Calculated properties

At the the Bethe-Salpeter equation (on r2SCAN's bands) level, AgLi5O8P2 (space group Pm, monoclinic) (gap: G0W0) shows a BSE-calculated electron–hole binding energy of the lowest-lying spin-singlet exciton of 1.695 eV, an E(first bright exciton) − E(S_1) of 1166 meV, an energy difference ΔE between the first non-dark singlet state and the lowest singlet state of 0.000 meV, a total oscillator strength per unit volume of the lowest-energy bright exciton of 0.28 per nm³, an oscillator strength f of the lowest-energy bright exciton, maximized over light polarization of 0.8 per nm³ and an E(S_1) − E(T_1) of 693.8 meV.